Within r²SCAN, Pd impurity in TiN [Fm-3m, No. 225] (Δμ<sub>i</sub> ≤ 0 and vacancy E<sub>f</sub> ≥ 0 as the only bounds on the rich limits, no limits from other compounds) (remark: not checked against measurements) is found to have a Ti-rich equilibrium activation enthalpy of interstitial diffusion, with its most stable site as the zero of energy of 6.73 eV and a N-rich equilibrium activation enthalpy of interstitial diffusion, with its most stable site as the zero of energy of 7.68 eV. Within optB86b-vdW on r2SCAN geometries, Mn impurity in WC [P-6m2, No. 187] (Δμ<sub>i</sub> ≤ 0 and vacancy E<sub>f</sub> ≥ 0 as the only bounds on the rich limits, no limits from other compounds) (remark: not checked against measurements) is found to have a W-rich equilibrium activation enthalpy of interstitial diffusion, with its most stable site as the zero of energy of 8.23 eV and a C-rich equilibrium activation enthalpy of interstitial diffusion, with its most stable site as the zero of energy of 8.72 eV. Ge impurity in MoSi<sub>2</sub> [I4/mmm, No. 139] (Δμ<sub>i</sub> ≤ 0 and vacancy E<sub>f</sub> ≥ 0 as the only bounds on the rich limits, no limits from other compounds) was studied in RPBE on r2SCAN geometries (remark: not checked against measurements; may not be converged with the cell's size; a lower, disordered structure isn't counted; this route is in doubt), where its Mo-rich equilibrium activation enthalpy of interstitial diffusion, with its most stable site as the zero of energy equals 6.58 eV and its Si-rich equilibrium activation enthalpy of interstitial diffusion, with its most stable site as the zero of energy equals 5.89 eV. Ti impurity in Mo<sub>2</sub>N [I4<sub>1</sub>/amd, No. 141] (Δμ<sub>i</sub> ≤ 0 and vacancy E<sub>f</sub> ≥ 0 as the only bounds on the rich limits, no limits from other compounds) was studied in PBEsol on r2SCAN geometries (remark: not checked against measurements; the host's order may not be its lowest; the perfect host can distort, which makes this less sure; a lower, rearranged form of the interstitial may be missing; this route is in doubt), where its Mo-rich equilibrium activation enthalpy of interstitial diffusion, with its most stable site as the zero of energy equals 7.51 eV and its N-rich equilibrium activation enthalpy of interstitial diffusion, with its most stable site as the zero of energy equals 7.81 eV. Within optB86b-vdW on r2SCAN geometries, Ag impurity in WN [Pm-3m, No. 221] (Δμ<sub>i</sub> ≤ 0 and vacancy E<sub>f</sub> ≥ 0 as the only bounds on the rich limits, no limits from other compounds) (remark: not checked against measurements) is found to have a W-rich equilibrium activation enthalpy of interstitial diffusion, with its most stable site as the zero of energy of 4.28 eV and a N-rich equilibrium activation enthalpy of interstitial diffusion, with its most stable site as the zero of energy of 5.06 eV. Dissolved Mo in TiSi2 [Fddd] (rich limits set by the pure elements or spontaneous vacancies, ignoring other compounds) was studied in PBEsol on r2SCAN geometries (remark: not checked against measurements), where its Ti-rich equilibrium activation enthalpy of interstitial diffusion, with its most stable site as the zero of energy equals 4.03 eV and its Si-rich equilibrium activation enthalpy of interstitial diffusion, with its most stable site as the zero of energy equals 6.04 eV. Ge impurity in NiSi [Pnma, No. 62] (Δμ<sub>i</sub> ≤ 0 and vacancy E<sub>f</sub> ≥ 0 as the only bounds on the rich limits, no limits from other compounds) was studied in PBEsol on r2SCAN geometries (remark: not checked against measurements), where its Ni-rich equilibrium activation enthalpy of interstitial diffusion, with its most stable site as the zero of energy equals 5.43 eV and its Si-rich equilibrium activation enthalpy of interstitial diffusion, with its most stable site as the zero of energy equals 4.25 eV. Al impurity in ZrN [Fm-3m, No. 225] (Δμ<sub>i</sub> ≤ 0 and vacancy E<sub>f</sub> ≥ 0 as the only bounds on the rich limits, no limits from other compounds) was studied in optB86b-vdW on r2SCAN geometries (remark: not checked against measurements), where its Zr-rich equilibrium activation enthalpy of interstitial diffusion, with its most stable site as the zero of energy equals 8.11 eV and its N-rich equilibrium activation enthalpy of interstitial diffusion, with its most stable site as the zero of energy equals 10.93 eV. Zn impurity in HfN [Fm-3m, No. 225] (Δμ<sub>i</sub> ≤ 0 and vacancy E<sub>f</sub> ≥ 0 as the only bounds on the rich limits, no limits from other compounds) was studied in optB86b-vdW on r2SCAN geometries (remark: not checked against measurements), where its Hf-rich equilibrium activation enthalpy of interstitial diffusion, with its most stable site as the zero of energy equals 7.75 eV and its N-rich equilibrium activation enthalpy of interstitial diffusion, with its most stable site as the zero of energy equals 9.41 eV. Within PBEsol on r2SCAN geometries, Cu impurity in TaSi<sub>2</sub> [P6<sub>2</sub>22, No. 180] (Δμ<sub>i</sub> ≤ 0 and vacancy E<sub>f</sub> ≥ 0 as the only bounds on the rich limits, no limits from other compounds) (remark: not checked against measurements) is found to have a Ta-rich equilibrium activation enthalpy of interstitial diffusion, with its most stable site as the zero of energy of 4.10 eV and a Si-rich equilibrium activation enthalpy of interstitial diffusion, with its most stable site as the zero of energy of 3.23 eV. Within RPBE on r2SCAN geometries, Co impurity in Ta<sub>2</sub>N [P-31m, No. 162] (Δμ<sub>i</sub> ≤ 0 and vacancy E<sub>f</sub> ≥ 0 as the only bounds on the rich limits, no limits from other compounds) (remark: not checked against measurements) is found to have a Ta-rich equilibrium activation enthalpy of interstitial diffusion, with its most stable site as the zero of energy of 3.20 eV and a N-rich equilibrium activation enthalpy of interstitial diffusion, with its most stable site as the zero of energy of 4.37 eV. Within RPBE on r2SCAN geometries, Ag impurity in Nb<sub>2</sub>N [P-31m, No. 162] (Δμ<sub>i</sub> ≤ 0 and vacancy E<sub>f</sub> ≥ 0 as the only bounds on the rich limits, no limits from other compounds) (remark: not checked against measurements) is found to have a Nb-rich equilibrium activation enthalpy of interstitial diffusion, with its most stable site as the zero of energy of 4.76 eV and a N-rich equilibrium activation enthalpy of interstitial diffusion, with its most stable site as the zero of energy of 5.98 eV.